Calculated properties

We ran r2SCAN meta-GGA on interstitial H atom in the vicinity of the a-Al$_{2}$O$_{3}$/a-InGaZnO$_{4}$ interface (1.7 Å into the amorphous InGaZnO4 from interface 1, bonded to 1 O at charge +1, bonded to 2 In at charge -1, Fermi level at the VBM of amorphous InGaZnO4, against H2 molecules) (remark: one site in one model; not checked against measurements) and found that its defect formation energy in charge state +1 is -2.25 eV.
When the gas-phase EI fragmentation POBr$_{2}$ + e⁻ → [PBr$_{2}$]⁺ + O + 2e⁻ is calculated with CCSD(T)//ωB97X-D3(BJ) (remark: not checked against measurements), the 0 K thermochemical limit for the reaction is 13.21 eV.
When Ge–Si bond cleavage in Ge(SiH$_{3}$)(OH)$_{2}$-SiH$_{3}$ (a cluster model of SiGe) by F⁻ in aqueous solution (6 further explicit waters, etchant at 1 mol/L, direct path with no adduct) is calculated with ωB97M-V/SMD//B3LYP-D4 (remark: this method missed its lab check), the complexation free energy at 25 °C (reactant complex minus separated reactants) is 3.2 kJ mol⁻¹, the ΔG(TS1) vs. separated reactants (Ge-F forms, Ge-Si breaks, 25 °C) is 119.8 kJ mol⁻¹, the ΔG of the intermediate vs. separated reactants (bond broken, new group bound to the center, 25 °C) is 107.1 kJ mol⁻¹, the Gibbs free energy of the second transition state (H transfer) relative to the separated reactants at 25 °C is 109.9 kJ mol⁻¹ and the Gibbs energy ΔG of the post-reactive complex relative to the reactants at infinite separation (25 °C) is 12.5 kJ mol⁻¹.
When the T2 (I3) stacking fault on (0001) in hexagonal zinc sulfide in P6$_{3}$mc is calculated with HSE06 on r²SCAN geometries, the −eΔφ across the fault, going toward the cation face (φ = electrostatic potential) is -0.028 eV.